crystal & space group & case & method & remark & result \\
\hline
tetragonal Co2AlRu3Cu2 intermetallic & I4mm & - & PBEsol+DMFT & - & maximum long-time d-shell magnetic moment in the paramagnetic phase 0.581 μB; instantaneous d-shell moment (maximum over sites) 1.581 μB; quasiparticle mass renormalization 1.592 \\
orthorhombic LiNaNb2S6 (lithium sodium niobium sulfide) & Pmm2 & - & DFT-PBEsol & doubtful: the gap is so narrow that the bands may be inverted & electron band mass 0.21 mₑ \\
orthorhombic Sc2S2Te & Immm & (100) biaxial strain, ε = +1.5% & DFT (LDA) & - & theoretical electronic band gap 0.65 eV \\
monoclinic YLu3B4 (yttrium lutetium boride) & Cm & - & DFT (r2SCAN) & - & average bond length from Y to its 6 closest atoms 2.676 Å; average bond length from Lu to its 6 closest atoms 2.615 Å \\
HfZrO4 & I-4m2 & at 5 GPa & PET-OMat-S (machine-learned potential) & - & V/N 14.0 Å³/atom \\
CaAl & Cmcm & - & hybrid DFT (HSE06) & doubtful: it includes the strain energy of another functional's geometry & heat of formation -0.24 eV atom⁻¹ \\
tetragonal ZrRuCoSi2 (zirconium ruthenium cobalt silicide) & I-4m2 & - & DFT (LDA) & - & D(E) averaged from about 0.2 eV below to about 0.2 eV above EF 0.496 states/eV per atom \\
HfPt2In & P4/mmm & - & DFT (LDA) & - & V/N 17.6 Å³/atom \\
InAl2N3 & Imm2 & - & PET-OMat-S (machine-learned potential) & - & heat of formation -0.92 eV atom⁻¹ \\
tetragonal Au5In intermetallic & P4/mmm & - & PET-OMAD-S (machine-learned potential) & - & polycrystalline shear modulus in the Voigt-Reuss-Hill approximation 14.46 GPa; modulus of elasticity (Hill average) 41.84 GPa; C11 129.3 GPa; C12 124.8 GPa; C13 126.4 GPa; C33 215.2 GPa \\
orthorhombic AlGaB2N4 & Amm2 & (001) biaxial strain, ε = +0.8% & DFT (r2SCAN) & - & V/N 8.3 Å³/atom \\
trigonal Al4AsSb3 & P3m1 & - & DFT (r2SCAN) & - & theoretical electronic band gap 0.71 eV \\